Within r2SCAN+U, monoclinic Mn4 O26 Pd9 in P2/m is found to have a ΔE_f of -0.9 eV atom⁻¹.